First-principles data

We ran HISS on Ge substituting for In near the a-HfO2/a-In3GaZn2O8 interface (z = 3.3 Å into amorphous In3GaZn2O8, with z = 0 at interface 1) (remark: one site in one model; shallow levels aren't counted) and found that its thermodynamically stable charge state for all Fermi levels in the gap of amorphous In3GaZn2O8 is 1 e.
When an O atom (bonded to 1 In and 2 Zn at 1.87 to 2.05 Å) in low-density non-crystalline InGaZnO4 (mass density 4.75 g/cm³) (no defects, quench #3) is calculated with HSE06 on r2SCAN geometries (remark: such values missed their lab check; a learned potential made the glass), the ¹⁷O quadrupole coupling constant (C_Q) is 5.33 MHz.
When oxygen displaced off-center from the molybdenum lattice site in Mo in Im-3m is calculated with DFT-PBEsol (remark: not checked against measurements), the formation energy relative to the most stable O site is 0.29 eV.
We ran r2SCAN+rVV10 on an m-HfO2 (-111) slab in vacuum (P21/c, 6 cation layers) (unpassivated, 44 Å² cell containing 2 Nd_Hf and 1 oxygen vacancy, dopants in the first cation layer at the surface) (remark: not checked against measurements; the k-mesh can miss a band edge; 4f levels left out) and found that its ionisation potential of the dopant-side surface is 5.43 eV, its far-side ionization potential (IP) is 6.84 eV, its χ (dopant-side surface) is 1.56 eV, its depth of the conduction band minimum below the vacuum level of the far face is 2.97 eV and its computed band gap Eg (counting any surface states) is 3.88 eV.
We ran r2SCAN on r2SCAN+rVV10 geometries on an N atom (in C2H6N; bonded to 2 C, and to Al of the surface) of reacted Ta(NMe2)5 (split into C8H24N4Ta (on Al and O) and C2H6N (on Al)) on bare α-Al2O3(0001) (coverage 0.73 per nm²) (remark: other products may be lower) and found that its ground-state QTAIM charge of N is -1.46 e, its QTAIM charge of N in the presence of the core hole, including the hole's charge is -1.28 e and its change in adsorbate Bader electron population from the ground state to the core-hole state (overestimates electron transfer) is 0.14.
We ran ωB97M-V/SMD//B3LYP-D4 with 12 explicit outer waters on the aqueous equilibrium [Zn(C2H6O7P2)(H2O)4] ⇌ [Zn(C2H5O7P2)(H2O)4]⁻ + H⁺ (ligand, in any protonation state: 1-hydroxyethane-1,1-diphosphonate) (remark: this method missed its lab check; the method's mean absolute error on like measurements is 1.6 log units) and found that its acidity constant pK_a at 25 °C is -0.3 and its standard reaction Gibbs energy at 25 °C is -1.7 kJ mol⁻¹.
When a Ge vacancy in zinc-blende Si0.5Ge0.5 in F-43m (ordered alloy, lowest-energy configuration for each charge state) is calculated with DD-r2SCAN (remark: the same atoms are lower as another defect; the spin is unsure; not checked against measurements), the lowest principal elastic dipole moment at charge 0 (positive sign: defect expands the lattice) is -18.9 eV, the second-largest principal component of the elastic dipole tensor for charge state 0 (positive if the defect expands the lattice) is -18.9 eV and the largest principal value of the elastic dipole tensor in charge state 0 (positive for lattice expansion) is 0.4 eV.
When the hydrogen-transfer step NH3* + Me-amd* → NH2* + HMe-amd* over Ir(111) (HMe-amd: N,N'-dimethylacetamidine, Me-amd: N,N'-dimethylacetamidinate) is calculated with rev-vdW-DF2 (remark: not checked against measurements), the reaction energy with each species adsorbed separately is 0.44 eV.
When interstitial Al in TiN in Fm-3m is calculated with PBEsol on r2SCAN geometries (remark: not checked against measurements), the heat of solution of Al from bulk aluminum is 8.15 eV.
We ran LAK on r2SCAN geometries on an In atom (neighbours O at 2.11, 2.11, 2.11 and 2.17 Å; nearest metal Zn at 3.07 Å; 2.05 Å from the defect) with the most spin in its sphere at an O vacancy (charge +1; the missing O was bonded to 1 In, 1 Ga and 2 Zn; nearest metals Zn at 1.8 Å, In at 2.0 Å, Zn at 2.3 Å, Ga at 2.5 Å and Zn at 3.2 Å) in amorphous In-Ga-Zn oxide (In:Ga:Zn = 1:1:2) (remark: not checked against measurements; a learned potential made the glass; it may ionize in a larger cell; the isotropic part lacks core polarization; this form is never the stable one in HSE06) and found that its isotropic ¹¹⁵In HFCC is 2341 MHz, its principal hyperfine parameter Aii of ¹¹⁵In (smallest in magnitude) is 2282 MHz, its principal ¹¹⁵In hyperfine coupling constant of intermediate magnitude is 2285 MHz and its strongest principal hyperfine coupling to the indium-115 nucleus is 2457 MHz.
When one H2 molecule in Si46N32C26H28 model of a-SiCN:H at 21 at% H (deepest energy well in a single cell, centered 2.16 Å from the closest atom of the undisturbed matrix, with a closest H–H contact of 2.15 Å) is calculated with rev-vdW-DF2 on r2SCAN+rVV10 geometries (remark: not checked against measurements; the glass is a bond-switching model; for the intact gas, which may also react with the glass), the solution energy E_sol (gas-phase reference, negative = bound) is -0.19 eV.
We ran r2SCAN+rVV10 on Y in place of Al at the 180° domain wall on (10-10) in wurtzite AlN (the zigzag inversion boundary IDB*, at -2% biaxial strain across the polar axis, charge 0, one defect per 92 Å² of wall, wall moving held flat) (remark: not checked against measurements) and found that its migration barrier for the domain-wall step through the defect, easier direction is 4.099 eV, its barrier to the wall stepping through the defect in the less favorable direction is 4.142 eV, its ΔE_barrier for the DW to pass the defect, overall, easier direction is 4.226 eV, its overall migration barrier of the domain wall past the defect in the harder direction is 4.274 eV and its ΔE‡ for motion of the undefected domain wall, same area of wall is 3.814 eV.